{"compound": "ordered Sn0.1875Ge0.125Si0.6875", "space_group": "No. 8", "method": "PBE", "computed electronic gap between occupied and empty levels [eV]": 0.000}
{"compound": "rhombohedral AlBiO3", "method": "HSE06", "computed maximum gap around the Fermi energy [eV]": 3.907, "computed electronic gap between occupied and empty levels [eV]": 3.907}
{"compound": "ordered Ga0.5Al0.5N", "space_group": "No. 8", "system": "(0 1 0) surface plane, 7.9 Å thick film", "method": "PBE", "E_vac − E_VBM [eV]": 5.75}
{"compound": "Al2MgN2", "space_group": "No. 166", "system": "(11-20) surface plane, 9.1 Å thick film", "method": "HSE06", "E_vac − E_VBM [eV]": 4.39}
{"compound": "Bi2SSeTe", "system": "free-standing 2D crystal", "method": "PBE", "remark": "doubtful", "direction-averaged hole mass m_h (harmonic mean) [m0]": 0.450}
{"compound": "ordered KI0.5Cl0.5", "space_group": "No. 123", "method": "PBEsol", "direction-averaged optical dielectric constant": 2.646, "n_avg (long-wavelength limit, mean over directions)": 1.627, "birefringence (n_e − n_o)": -0.013}
{"compound": "zinc-blende CdTe", "space_group": "F-43m", "system": "(110) surface, 11.6 Å film", "method": "PBEsol", "average distance from each atom to its closest neighbor [angstrom]": 2.767, "distance between the top and bottom atomic planes of the slab [angstrom]": 9.576, "shortest interatomic contact [angstrom]": 2.746}
{"compound": "B20 manganese silicide", "system": "(0 0 1) surface plane, 9.0 Å thick film", "method": "PBEsol", "surface energy per unit area [J m-2]": 2.45}
{"compound": "NiCoHfSi2", "space_group": "No. 119", "method": "PBEsol", "magnetization M [Bohr magnetons per atom]": 0.09}
{"compound": "MgCdZn2Ge2O8", "space_group": "Imm2", "method": "PBE+D3(BJ)", "computed bandgap energy [eV]": 1.31}
{"compound": "NiCo5Fe6", "space_group": "No. 65", "method": "r2SCAN", "length of lattice vector a [angstrom]": 4.021, "b-axis lattice constant [angstrom]": 12.06, "c lattice constant [angstrom]": 5.667, "ρ [g/cc]": 8.323, "average distance from each atom to its closest neighbor [angstrom]": 2.450, "shortest interatomic contact [angstrom]": 2.447}
{"compound": "ZnCa2N2", "space_group": "No. 139", "system": "neutral V_{Zn} defect, 25-atom supercell, referenced to the pure elements", "method": "LDA", "remark": "doubtful: it includes the strain energy of another functional's geometry", "defect formation energy [eV]": 3.85}
{"compound": "SnC (tin monocarbide)", "space_group": "No. 160", "method": "PBE", "computed maximum gap around the Fermi energy [eV]": 0.691, "computed electronic gap between occupied and empty levels [eV]": 0.691}
{"compound": "corundum-type diindium trisulfide", "system": "(10-11) surface plane, 11.0 Å thick film", "method": "PW91", "E_vac − E_CBM [eV]": 5.49}
{"compound": "In4N2PSb", "space_group": "No. 1", "system": "neutral V_{N} defect (site 1 of 2), 32-atom supercell, referenced to the pure elements", "method": "r2SCAN", "defect formation energy [eV]": -1.15}
{"compound": "MoP (molybdenum monophosphide)", "space_group": "No. 156", "system": "As_{P} defect, 1/18 substitution", "method": "rVV10", "electronic DOS in a window of about ±0.4 eV centered on the Fermi energy [states/eV per atom]": 0.392}
{"compound": "ordered AlP0.375As0.25Sb0.375", "space_group": "No. 6", "method": "mBJ", "CBM effective mass [m0]": 0.33}
{"compound": "rocksalt scandium monophosphide", "system": "Zr_{Sc} defect, Zr doping level: 12.5%", "method": "PBEsol", "length of lattice vector a [angstrom]": 5.248, "mean dopant-site bond length (CN = 6) [angstrom]": 2.626, "atomic volume change ΔΩ/Ω_0 [%]": -0.314}
{"compound": "ScCo2", "space_group": "Fd-3m", "system": "neutral H interstitial, 24-atom cell, Co-rich", "method": "PET-OMat-S (machine-learned potential)", "defect formation energy [eV]": 0.09}
{"compound": "Ga3Al2As5", "space_group": "R3m", "system": "(11-20) surface, 8.1 Å film", "method": "PBE", "E_vac − E_VBM [eV]": 5.14}
{"compound": "cubic Laves phase SrPd2", "space_group": "Fd-3m", "system": "neutral Sr vacancy, 24-atom cell, Pd-rich", "method": "PBE", "remark": "doubtful: it includes the strain energy of another functional's geometry", "defect formation energy [eV]": -0.40}
{"compound": "ScInN2", "space_group": "C2/m", "system": "(010) surface, 6.5 Å film", "method": "PBEsol", "E_vac − E_VBM [eV]": 4.40}
{"compound": "B27-titanium monoboride", "system": "(0 1 0) surface plane, 9.1 Å thick film", "method": "PBE", "electronic DOS in a window of about ±0.2 eV centered on the Fermi energy [states/eV per atom]": 0.618}
{"compound": "MoTaSSe3", "space_group": "No. 156", "system": "N_{S} defect, 1/4 substitution", "method": "PET-MAD-S 1.6 (machine-learned potential)", "remark": "doubtful: it includes the strain energy of another functional's geometry", "substitution energy [eV]": 1.88}